Calculated properties

Formula; Case; Theory; Remark; Frozen-fragment dissociation energy for loss of neutral OH [eV]
a-HfO₂ with OH at 6.7 per 100 Å²; recoil ejection of OH from the surface, center-of-mass impulse on OH along the outward normal, with its O atom 1.41 Å below the highest atom and 2 O-Hf bonds to the substrate, cell area 1.19 nm², T = 0 K; r2SCAN meta-GGA; "not checked against measurements; a learned potential made the glass"; 6.42